Computed values

a-In–Ga–Zn–O with cation ratio In:Ga:Zn = 3:2:1, In atom (bonded to 5 O; 3.21 Å from the defect) at an O vacancy holding one H (charge +1; as H on metal; the missing O was bonded to 3 In; nearest metals In at 2.0 Å, In at 2.5 Å, In at 3.2 Å, In at 3.3 Å and Ga at 3.5 Å)
functional: HSE06 on r2SCAN geometries
remark: such values missed their lab check, which had only other elements; a learned potential made the glass
¹¹⁵In nuclear quadrupole coupling constant (C_Q): 447 MHz

amorphous indium-zinc oxide (2:1 In:Zn), In atom (bonded to 6 O at 2.09 to 2.43 Å), quenched structure 3, no defects
functional: HSE06 on r2SCAN geometries
remark: such values missed their lab check, which had only other elements; a learned potential made the glass
¹¹⁵In nuclear quadrupole coupling constant (C_Q): 315 MHz

amorphous In2O3, In atom (bonded to 5 O; 3.47 Å from the defect) at interstitial H (charge -1; as a hydroxyl; nearest metals In at 2.4 Å, In at 2.5 Å, In at 2.7 Å, In at 2.9 Å and In at 2.9 Å)
functional: HSE06 on r2SCAN geometries
remark: such values missed their lab check, which had only other elements; a learned potential made the glass; it may ionize in a larger cell; metals trap two of the electrons, and in HSE06 such forms are almost never as stable as charge +1; includes a lasting rearrangement of the glass
¹¹⁵In nuclear quadrupole coupling constant (C_Q): 390 MHz

amorphous indium-gallium oxide (3:1 In:Ga), In atom (bonded to 6 O; 2.53 Å from the defect) at an O vacancy (charge +2; the missing O was bonded to 2 In and 1 Ga; nearest metals Ga at 2.3 Å, In at 2.5 Å, In at 2.5 Å, Ga at 2.6 Å and In at 2.9 Å)
functional: LAK on r2SCAN geometries
remark: such values missed their lab check, which had only other elements; a learned potential made the glass
¹¹⁵In nuclear quadrupole coupling constant (C_Q): -275 MHz

a-In–Ga–Zn–O with cation ratio In:Ga:Zn = 1:1:2, In atom (bonded to 6 O; 3.63 Å from the defect) at an O vacancy holding one H (charge +1; as H on metal; the missing O was bonded to 1 Ga and 2 Zn; nearest metals Ga at 1.9 Å, Zn at 1.9 Å, Zn at 2.5 Å, Ga at 3.3 Å and Zn at 3.4 Å)
functional: DFT-r2SCAN
remark: such values missed their lab check, which had only other elements; a learned potential made the glass
¹¹⁵In nuclear quadrupole coupling constant (C_Q): -123 MHz
EFG asymmetry parameter η: 0.76

amorphous indium-gallium oxide (2:1 In:Ga), In atom (bonded to 5 O; 3.82 Å from the defect) at interstitial H (charge +1; as a hydroxyl; nearest metals Ga at 2.6 Å, In at 2.7 Å, In at 2.8 Å, In at 2.8 Å and Ga at 3.1 Å)
functional: DFT-r2SCAN
remark: such values missed their lab check, which had only other elements; a learned potential made the glass
¹¹⁵In nuclear quadrupole coupling constant (C_Q): -347 MHz
EFG asymmetry parameter η: 0.72

amorphous In-Ga-Zn oxide (In:Ga:Zn = 2:1:1), In atom (bonded to 5 O; to 6 O without the defect; 2.57 Å from the defect) at an O vacancy (charge 0; the missing O was bonded to 3 In and 1 Zn; nearest metals Zn at 1.5 Å, In at 2.1 Å, In at 2.1 Å, In at 2.6 Å and In at 3.5 Å)
functional: LAK on r2SCAN geometries
remark: such values missed their lab check, which had only other elements; a learned potential made the glass; it may ionize in a larger cell; the sign means little, as η is near 1
¹¹⁵In nuclear quadrupole coupling constant (C_Q): 218 MHz

a-In–Ga–Zn–O with cation ratio In:Ga:Zn = 4:1:1, In atom (bonded to 6 O; 3.83 Å from the defect) at an O vacancy holding one H (charge +1; as H on metal; the missing O was bonded to 2 In, 1 Ga and 1 Zn; nearest metals Ga at 1.9 Å, In at 2.3 Å, Zn at 2.5 Å, In at 2.7 Å and In at 3.9 Å)
functional: LAK on r2SCAN geometries
remark: such values missed their lab check, which had only other elements; a learned potential made the glass
¹¹⁵In nuclear quadrupole coupling constant (C_Q): 179 MHz

a-In–Ga–Zn–O with cation ratio In:Ga:Zn = 3:1:1, In atom (bonded to 6 O; 3.17 Å from the defect) at interstitial H (charge +1; as a hydroxyl; nearest metals Zn at 2.4 Å, Zn at 2.4 Å, In at 2.7 Å, In at 2.9 Å and Ga at 3.0 Å)
functional: LAK on r2SCAN geometries
remark: such values missed their lab check, which had only other elements; a learned potential made the glass; the sign means little, as η is near 1
¹¹⁵In nuclear quadrupole coupling constant (C_Q): -101 MHz

amorphous In-Ga oxide (In:Ga = 1:2), In atom (bonded to 6 O; 3.82 Å from the defect) at an O vacancy (charge 0; the missing O was bonded to 1 In and 2 Ga; nearest metals In at 1.7 Å, Ga at 1.8 Å, Ga at 2.8 Å, Ga at 3.1 Å and In at 3.3 Å)
functional: DFT-r2SCAN
remark: such values missed their lab check, which had only other elements; a learned potential made the glass; includes a lasting rearrangement of the glass
¹¹⁵In nuclear quadrupole coupling constant (C_Q): -301 MHz
EFG asymmetry parameter η: 0.58

amorphous indium-zinc oxide (1:2 In:Zn), In atom (bonded to 6 O; 3.08 Å from the defect) at interstitial H (charge -1; as H on metal; nearest metals Zn at 1.6 Å, In at 2.2 Å, Zn at 2.4 Å, In at 3.1 Å and Zn at 3.1 Å)
functional: LAK on r2SCAN geometries
remark: such values missed their lab check, which had only other elements; a learned potential made the glass; usually not the lowest form at this charge
¹¹⁵In nuclear quadrupole coupling constant (C_Q): 191 MHz

amorphous indium-gallium oxide (1:1 In:Ga), In atom (bonded to 5 O; 3.87 Å from the defect) at an O vacancy holding one H (charge -1; as H on metal; the missing O was bonded to 2 In and 1 Ga; nearest metals Ga at 1.5 Å, In at 1.8 Å, In at 2.3 Å, Ga at 3.0 Å and Ga at 3.3 Å)
functional: HSE06 on r2SCAN geometries
remark: such values missed their lab check, which had only other elements; a learned potential made the glass; it may ionize in a larger cell; metals trap two of the electrons, and in HSE06 such forms are almost never as stable as charge +1
¹¹⁵In nuclear quadrupole coupling constant (C_Q): 310 MHz

a-InGaZnO4 cooled at a rate of 3 × 10¹² K/s, In atom (bonded to 6 O; 3.71 Å from the defect) at interstitial H (charge +1; as a hydroxyl; nearest metals Ga at 2.5 Å, In at 2.7 Å, Ga at 2.9 Å, In at 3.1 Å and Zn at 3.1 Å)
functional: HSE06 on r2SCAN geometries
remark: such values missed their lab check, which had only other elements; a learned potential made the glass
¹¹⁵In nuclear quadrupole coupling constant (C_Q): -188 MHz

amorphous indium-zinc oxide (5:1 In:Zn), In atom (bonded to 5 O; 3.55 Å from the defect) at an O vacancy (charge +2; the missing O was bonded to 1 In and 2 Zn; nearest metals Zn at 2.0 Å, Zn at 2.1 Å, In at 2.3 Å, Zn at 3.2 Å and In at 3.6 Å)
functional: HSE06 on r2SCAN geometries
remark: such values missed their lab check, which had only other elements; a learned potential made the glass
¹¹⁵In nuclear quadrupole coupling constant (C_Q): -240 MHz

amorphous In-Ga-Zn oxide (In:Ga:Zn = 1:2:1), In atom (with a share of the trapped electrons; neighbours O at 2.06, 2.15, 2.33 and 2.64 Å; nearest metal Zn at 2.53 Å; 3.44 Å from the defect) at interstitial H (charge -1; as a hydroxyl; nearest metals Zn at 2.3 Å, Zn at 2.4 Å, Ga at 2.6 Å, Zn at 2.8 Å and Ga at 3.1 Å)
functional: LAK on r2SCAN geometries
remark: such values missed their lab check, which had only other elements; a learned potential made the glass; metals trap two of the electrons, and in HSE06 such forms are almost never as stable as charge +1; the sign means little, as η is near 1
¹¹⁵In nuclear quadrupole coupling constant (C_Q): -394 MHz
EFG asymmetry parameter η: 0.91

a-In–Ga–Zn–O with cation ratio In:Ga:Zn = 2:3:1, In atom (bonded to 4 O and 1 H; to 5 O without the defect; 1.96 Å from the defect) at interstitial H (charge -1; as H on metal; nearest metals Ga at 1.6 Å, In at 2.0 Å, Zn at 3.0 Å, Ga at 3.1 Å and In at 3.5 Å)
functional: LAK on r2SCAN geometries
remark: such values missed their lab check, which had only other elements; a learned potential made the glass; usually not the lowest form at this charge; includes a lasting rearrangement of the glass
¹¹⁵In nuclear quadrupole coupling constant (C_Q): 249 MHz